EAM (force field) predicts that rhombohedral CoPd2Ni4 (R3m) has a frequency of the lowest Γ-point optical mode (negative values denote imaginary frequencies) of 48.18 cm⁻¹.